PBEsol+DMFT run on (001)-oriented monoclinic FePtNi surface (space group No. 5), film thickness 10.6 Å finished: long-time d-shell moment in the paramagnet (maximum over sites) = 2.845 μ_B, largest instantaneous d-shell magnetic moment = 2.983 μ_B
DFT-r2SCAN run on monoclinic LuPd3Au (space group No. 8) finished: atomic volume = 17.0 Å^3/atom
DFT-HSE06 run on tetragonal Rb2NaZrOF5 (space group No. 107) finished: theoretical minimum direct band gap = 6.897 eV
DFT-HSE06 run on (11-20)-oriented trigonal BaZnOS surface (space group No. 156), film thickness 8.0 Å finished: surface energy per unit area = 0.47 J m-2
HSE12 run on Sr2NiO3Cl, (100) thin film, roughly 8 angstroms thick finished: highest spin moment of any atom = 1.173 μ_B
DFT-HSE06 run on (10-10)-oriented hexagonal Sc3Zn4Si2 surface (space group No. 189), film thickness 11.1 Å finished: theoretical band-gap energy = 0.00 eV
DFT-PBEsol run on monoclinic In2GaPAs2 (space group No. 6), neutral point defect V_P (next to 3 Ga and 1 In), 24-atom cell, μi = μi(pure element) finished: defect formation enthalpy ΔHf = 2.41 eV
TASK run on (11-20)-oriented trigonal CaScCu2Ga2 surface (space group No. 164), film thickness 6.4 Å finished: density of states within about 0.2 eV of the Fermi energy = 0.556 states/eV per atom
HISS+SOC run on SrPo (space group Fm-3m), (001) surface, 16.9 Å film finished: CBM depth below vacuum = 2.35 eV
DFT-HSE06 run on trigonal CsScCdBr6 (space group No. 149), point defect Se_Br, substitution level 1/18 finished: cell parameter a = 7.089 Å, length of lattice vector c = 8.227 Å, average nearest-neighbor distance at the 2-coordinate dopant site = 2.700 Å, atomic volume change ΔΩ/Ω0 = 0.407 %
SevenNet-0 (machine-learned potential) run on HfCuGeSi (space group P4/nmm) finished: bulk modulus B0 = 119 GPa
DFT-r2SCAN run on beta-Mn3Al9Si, point defect Zn_Al (13-fold site), substitution level 1/18 finished: cell parameter a = 7.451 Å, length of lattice vector c = 7.714 Å, average nearest-neighbor distance at the 13-coordinate dopant site = 2.801 Å, atomic volume change ΔΩ/Ω0 = 0.061 %
PET-MAD-S 1.6 (machine-learned potential) run on CaAg2ZnF8 (space group C2/m) finished: modulus of rigidity (Hill average) = 18.77 GPa, isotropic Young's modulus in the Voigt–Reuss–Hill (VRH) scheme = 51.85 GPa, isotropic Poisson ratio (VRH) = 0.382, longitudinal acoustic velocity (polycrystalline average) = 4.627 km/s, vt (polycrystal) = 2.026 km/s, Debye temperature ΘD from the average sound velocity = 280.4 K
MS-PBEl run on Y4ZnAl, (101) film, about 10 Å thick, with Sc for the outermost Y finished: density of states within about 0.2 eV of the Fermi energy = 1.215 states/eV per atom
DFT (LDA) run on (11-20)-oriented trigonal In2Se surface (space group No. 164), film thickness 8.1 Å finished: work function = 4.03 eV
DFT-HSE06 run on monoclinic AgInSe2O8 (space group No. 12), point defect N_O (site 2 of 3), substitution level 1/32 finished: theoretical widest DOS gap near the Fermi level EF = 1.869 eV, theoretical occupied-unoccupied gap = 1.869 eV, net spin magnetisation per cell = 1 μ_B, highest spin moment of any atom = 0.490 μ_B
SOGGA run on rhombohedral Ta4Mo2RuCo (space group No. 166), neutral point defect V_Ta (next to 1 Co, 4 Mo and 3 Ru), 32-atom cell, μi = μi(pure element) (remark: doubtful: it includes the strain energy of another functional's geometry) finished: defect formation enthalpy ΔHf = 4.37 eV
rMS-RPBEl run on (110)-oriented tetragonal Ge2C surface (space group No. 141), film thickness 11.0 Å finished: density of states within about 0.2 eV of the Fermi energy = 0.260 states/eV per atom
MACE-MPA-0 (machine-learned potential) run on cubic HfTi3Ni4Si4 (space group No. 215) finished: modulus of rigidity (Hill average) = 74.26 GPa, isotropic Young's modulus in the Voigt–Reuss–Hill (VRH) scheme = 191.1 GPa, maximum zone-centre vibrational frequency of the computational cell = 358.8 cm^-1, energy relative to the composition-weighted average of TiNiSi and HfNiSi in their F-43m forms = 1.893 meV/atom, isotropic Poisson ratio (VRH) = 0.286, longitudinal acoustic velocity (polycrystalline average) = 6.303 km/s
DFT-r2SCAN run on Al4AsSb3 (space group I-42m), neutral As interstitial, 32-atom cell finished: maximum change in position of a host atom = 1.063 Å
DFT (LDA) run on tetragonal Nb5Cu (space group No. 123) finished: density of states within about 0.2 eV of the Fermi energy = 1.012 states/eV per atom
DFT-HSE06 run on (10-10)-oriented rhombohedral SrCa2MgAu4 surface (space group No. 166), film thickness 7.2 Å (remark: doubtful) finished: density of states within about 0.2 eV of the Fermi energy = 0.447 states/eV per atom
DFT-PBEsol run on HgGeSe (space group Pmn21), (110) surface, 6.6 Å film finished: theoretical band-gap energy = 0.46 eV
DFT-r2SCAN run on (11-20)-oriented trigonal CsScCdCl6 surface (space group No. 149), film thickness 6.7 Å finished: IP = 7.77 eV